DFT results

With r2SCAN+rVV10, we obtain for CaMg3Cd2Bi4 (space group P2/m, no. 10) a modulus of elasticity in shear of 18 GPa and a Young's modulus of 48 GPa.